Simulation summary

| Compound | System | Theory | Remark | Result |
|---|---|---|---|---|
| Cr + I system (two neutral atoms in free space) | pair energy minus the sum of the isolated-atom energies, lowest state found | scalar-relativistic r2SCAN | not checked against measurements | two-body interaction energy at 0.3 Å separation 8062.3 eV; two-body interaction energy at 0.35 Å separation 5451.1 eV; two-body interaction energy at 0.4 Å separation 3835.8 eV; two-body interaction energy at 0.45 Å separation 2778.4 eV; two-body interaction energy at 0.5 Å separation 2027.3 eV; two-body interaction energy at 0.6 Å separation 1098.2 eV |
| Mn + Mn system (two neutral atoms in free space) | pair energy minus the sum of the isolated-atom energies, lowest state found | scalar-relativistic PBE0 | not checked against measurements | two-body interaction energy at 0.5 Å separation 1073.3 eV; two-body interaction energy at 0.6 Å separation 536.3 eV; two-body interaction energy at 0.7 Å separation 285.0 eV; two-body interaction energy at 0.8 Å separation 160.8 eV; two-body interaction energy at 0.9 Å separation 92.99 eV; two-body interaction energy at 1 Å separation 53.93 eV |
| an isolated pair of neutral C and Ga atoms | lowest electronic state found, relative to the separate atoms | scalar-relativistic PBE0 | not checked against measurements | two-body interaction energy at 0.9 Å separation 46.26 eV; two-body interaction energy at 1 Å separation 29.05 eV; two-body interaction energy at 1.1 Å separation 17.57 eV; two-body interaction energy at 1.2 Å separation 9.996 eV; two-body interaction energy at 1.3 Å separation 5.054 eV; two-body interaction energy at 1.4 Å separation 1.915 eV |
| Ca + In system (two neutral atoms in free space) | pair energy minus the sum of the isolated-atom energies, lowest state found | scalar-relativistic ωB97M-V | not checked against measurements | two-body interaction energy at 1.2 Å separation 71.75 eV; two-body interaction energy at 1.3 Å separation 49.94 eV; two-body interaction energy at 1.4 Å separation 34.96 eV; two-body interaction energy at 1.5 Å separation 24.69 eV; two-body interaction energy at 1.6 Å separation 17.61 eV; two-body interaction energy at 1.8 Å separation 9.113 eV |
| Cs + Ta system (two neutral atoms in free space) | pair energy minus the sum of the isolated-atom energies, lowest state found | scalar-relativistic PBE0 | not checked against measurements | two-body interaction energy at 0.9 Å separation 491.8 eV; two-body interaction energy at 1 Å separation 316.9 eV; two-body interaction energy at 1.1 Å separation 207.9 eV |
| an isolated pair of neutral Cl and Ni atoms | lowest electronic state found, relative to the separate atoms | scalar-relativistic ωB97M-V | not checked against measurements | two-body interaction energy at 1.8 Å separation -3.078 eV |
| an isolated pair of neutral Ca and Ba atoms | lowest electronic state found, relative to the separate atoms | scalar-relativistic MP2 | not checked against measurements | two-body interaction energy at 1.6 Å separation 25.74 eV; two-body interaction energy at 1.8 Å separation 14.18 eV; two-body interaction energy at 2 Å separation 8.217 eV; two-body interaction energy at 2.2 Å separation 5.177 eV |
| K + Ge system (two neutral atoms in free space) | pair energy minus the sum of the isolated-atom energies, lowest state found | scalar-relativistic r2SCAN | not checked against measurements | two-body interaction energy at 1.1 Å separation 69.99 eV; two-body interaction energy at 1.2 Å separation 46.82 eV; two-body interaction energy at 1.3 Å separation 31.45 eV; two-body interaction energy at 1.4 Å separation 21.30 eV; two-body interaction energy at 1.5 Å separation 14.57 eV; two-body interaction energy at 1.6 Å separation 10.05 eV |
| an isolated pair of neutral Ne and Cl atoms | lowest electronic state found, relative to the separate atoms | scalar-relativistic Hartree-Fock | not checked against measurements | two-body interaction energy at 2.6 Å separation 0.126 eV; two-body interaction energy at 2.8 Å separation 0.057 eV |
| Li + Te system (two neutral atoms in free space) | pair energy minus the sum of the isolated-atom energies, lowest state found | scalar-relativistic Hartree-Fock | not checked against measurements | two-body interaction energy at 0.8 Å separation 87.55 eV; two-body interaction energy at 0.9 Å separation 56.43 eV; two-body interaction energy at 1 Å separation 37.68 eV; two-body interaction energy at 1.1 Å separation 25.98 eV; two-body interaction energy at 1.2 Å separation 18.25 eV; two-body interaction energy at 1.3 Å separation 12.85 eV |
| an isolated pair of neutral Zr and Au atoms | lowest electronic state found, relative to the separate atoms | scalar-relativistic CCSD(T) | not checked against measurements | two-body interaction energy at 2.2 Å separation -1.451 eV |
| Tc + Sb system (two neutral atoms in free space) | pair energy minus the sum of the isolated-atom energies, lowest state found | scalar-relativistic Hartree-Fock | not checked against measurements | two-body interaction energy at 0.8 Å separation 621.9 eV; two-body interaction energy at 0.9 Å separation 391.8 eV; two-body interaction energy at 1 Å separation 257.1 eV; two-body interaction energy at 1.1 Å separation 172.0 eV; two-body interaction energy at 1.2 Å separation 116.2 eV; two-body interaction energy at 1.3 Å separation 79.24 eV |